Compound & Symmetry & Case & Functional & Remark & Result \\
\hline
tetragonal TaCrSr$_2$O$_6$ & No. 87 & Rb on the Sr site (Rb$_{Sr}$), 1 of 8 replaced & PBEsol & not the ground state & cell spin magnetic moment 11 μ_B; maximum site-projected spin moment 2.196 μ_B \\
Ba2IrGaN & P4/mmm & - & r2SCAN+SOC & - & D(E) averaged from about 0.4 eV below to about 0.4 eV above E$_F$ 0.584 states/eV per atom \\